Computed values

1. ErHCl, 2D slab: MACE-MPA-0 (machine-learned potential) (remark: doubtful: it includes the strain energy of another functional's geometry) enthalpy of formation -1.45 eV per atom
2. Cs2KCu3AsP [R3m]: LDA average electron effective mass 0.33 m_e
3. CaCu2O3 [Pmmn]: TM electronic DOS in a window of about ±0.4 eV centered on the Fermi energy 0.285 states/eV per atom
4. HfPtCo2Ni2 [P-4m2], periodic 2/2 multilayer: SevenNet-0 (machine-learned potential) volume per atom 12.8 A^3/atom